DFT results

DFT (r2SCAN) run on Re10W2C7(01-12) slab [#166] finished: surface energy = 3.75 J/m^2
DFT (r2SCAN) run on Ti3AlTbCa3O12(010) slab [#7] finished: surface energy = 1.36 J/m^2
r2SCAN+rVV10 run on Pb2AsI(10-17) slab [#166] finished: surface energy = 0.38 J/m^2
DFT (r2SCAN) run on Pd3NiSi4(012) slab [#11], spin polarisation off finished: surface energy = 1.29 J/m^2